Crystal	System	Method	Remark	Result
the gas-phase abstraction Rh(Me-amd)(CO)2 + CH3 → Rh(CH3NC(CH3)NCH2)(CO)2 + CH4	Me-amd: N,N'-dimethylacetamidinate	PBE0-D3(BJ)//ωB97X-D3(BJ)	the same calculation in ωB97M-V missed its lab check on transition metals' reaction enthalpies	reaction enthalpy ΔHr (298 K) -82.7 kJ/mol
gaseous MoO2ClI	name: chloroiododioxomolybdenum	binary-encounter-Bethe (BEB) theory on G0W0 levels//ωB97X-D3(BJ)	not checked against measurements	kiz (Maxwellian, Te = 2 eV) 3.3e-16 m³/s; kiz (Maxwellian, Te = 3 eV) 3e-15 m³/s; kiz (Maxwellian, Te = 5 eV) 2e-14 m³/s; kiz (Maxwellian, Te = 10 eV) 1.1e-13 m³/s
the gas-phase dissociation SbCl3(NHMe2) → SbCl3 + HNMe2	-	PBE0-D3(BJ)//ωB97X-D3(BJ)	not checked against measurements	bond dissociation energy (BDE) at 0 K 0.64 eV
zircon-type ZrSiO4	N_O, net spin 1 μB at charge +2 and 0 μB at charge +1, in a metastable form at charge +2	r2SCAN meta-GGA	one charge is never the lowest (negative U); the same atoms are lower as another defect; the spin is unsure; from an extrapolated curve; such barriers missed their lab check, and real ones can be far lower	classical hole capture barrier at charge +1 from the configuration coordinate diagram 0.19 eV; Marcus-theory energy barrier to hole capture, initial charge +1 0.20 eV